First-principles data

| formula | space group | case | theory | computed maximum bandgap in the neighbourhood of the Fermi energy [eV] | computed highest occupied to lowest unoccupied eigenvalue gap [eV] |
|---|---|---|---|---|---|
| monoclinic NbTaAl2O8 | Cm, #8 | zinc at the aluminum position (site 1 of 2), 1 in 6 | r²SCAN+D3(BJ)-ATM | 3.607 | 0.426 |